Within PBE, the (11-20) surface of Ba2PtAuAs2 in P-6m2 (8.8 Å film) is found to have a mean density of states in a window of roughly ±0.2 eV centred on EF of 0.593 states/eV per atom. Within PBE, the (11-20) surface of Ga4AlSb5 in R3m (4.4 Å film) is found to have a conduction band minimum below the vacuum level of 3.9 eV. The (001) facet of NiAl2 in #71 (film 8.0 angstroms in thickness) was studied in r2SCAN (remark: doubtful: it includes the strain energy of another functional's geometry), where its surface energy σ equals 1.8 J/m^2. SnGeSiN4 in #11 was studied in SevenNet-l3i5 (machine-learned potential), where its ΔHf equals -0.3 eV per atom. Within PBE+D3(BJ), LuAP in #161 (remark: doubtful: it includes the strain energy of another functional's geometry) is found to have a ΔHf of -3.3 eV per atom. Within revPBE+D3(BJ), Al3In3Ga2N8 in #8 (remark: doubtful: it includes the strain energy of another functional's geometry) is found to have a ΔHf of -0.5 eV per atom. Within PBEsol, the (0001) surface of CrSn2 in P6422 (9.9 Å film) is found to have a magnetic moment of 1.0 μ_B/atom. CsRbAgSbI6 in #99 was studied in PET-MAD-S 1.6 (machine-learned potential), where its atomic volume equals 44 Å³ per atom. An As(Al) center in B2 ruthenium aluminide (1/16 substitution) was studied in r2SCAN, where its energy of substitution equals 0.6 eV. Within BLYP, the (001) facet of α-zirconium monosilicide (film 7.9 angstroms in thickness) is found to have a workfunction of 3.2 eV. A Cu(Pb) center in 4H-lead iodide in #186 (1/8 substitution) was studied in PBE+D3 (remark: doubtful), where its net spin magnetic moment per cell equals 1 μB and its largest atomic spin magnetic moment equals 0.320 μB. A (0001) film of Ir2Ni (about 13 Å thick ({111} on the underlying cubic axes), with Rh for the outermost Ir) was studied in RPBE, where its magnetic moment equals 0.4 μ_B/atom. An In(Ga) center (site 1 of 2) in GaAlN2 in #156 (1/8 substitution) was studied in PBE, where its calculated largest eigenvalue gap in the neighborhood of the Fermi level equals 2.461 eV and its calculated gap between the highest occupied and lowest unoccupied levels equals 2.461 eV. An As(i)[0] center in YCuAs2 in #129 (32 atoms per supercell) was studied in PBEsol, where its mean density of states in a window of roughly ±0.4 eV centred on EF equals 0.296 states/eV per atom. Within rev-vdW-DF2, an I(S) center in WMoSTe3 in #156 (1/4 substitution) is found to have an energy of substitution of 1.2 eV. Within SevenNet-l3i5+D3(BJ) (machine-learned potential), Bi2Sb2SeTe5 in #8 is found to have a bulk modulus K of 36 GPa. TiVGe2 in #44 was studied in PBEsol (remark: without LO-TO splitting), where its highest phonon wavenumber at q = 0 (without LO–TO splitting) equals 339 cm^-1. Within PBE+D3(BJ), a Sb(Se) center in Ta3NbS7Se in #156 (1/4 substitution) (remark: doubtful) is found to have a mean density of states in a window of roughly ±0.4 eV centred on EF of 0.625 states/eV per atom. ScGaAl2N4 in #111 was studied in PBEsol, where its unit cell dimension a equals 4.509 angstrom, its cell parameter along the c axis equals 4.562 angstrom, its ρ equals 4.023 g cm⁻³, its ⟨dNN⟩ equals 1.937 angstrom and its mean bond length at the Ga site for 4-fold coordination equals 1.974 angstrom. A Sn(Bi) center in bismuth-I (12.5% Sn substitution) was studied in PBE, where its unit cell dimension a equals 4.531 angstrom, its cell parameter along the c axis equals 12.10 angstrom, its average distance from the dopant site to its 3 nearest neighbors equals 3.106 angstrom and its ΔV/V (per-atom volumes) equals -2.636 %. Within PBEsol, Sb substituting for Bi (7-fold site) in MnBi2Se4 in P-1 (1 in 8) (remark: not the ground state) is found to have a net spin magnetic moment per cell of 20 μB and a largest atomic spin magnetic moment of 4.136 μB. A (100)-cut slab of Al5P3As2 (slab thickness ca. 8 Å, Miller indices {110} referred to the underlying cubic lattice) was studied in HSE06, where its calculated lowest direct band-gap energy E_dir equals 2.076 eV. The (11-20) facet of Ca2Cl3Br in #187 (film 9.4 angstroms in thickness) was studied in revPBE+D3(BJ) (remark: doubtful: it includes the strain energy of another functional's geometry), where its surface energy σ equals 0.2 J/m^2. Within PBE, the (101) facet of Ta2Co in #140 (film 3.9 angstroms in thickness) is found to have a ⟨dNN⟩ of 2.382 angstrom, a film thickness (nucleus to nucleus) of 2.067 angstrom and a minimum interatomic distance of 2.336 angstrom.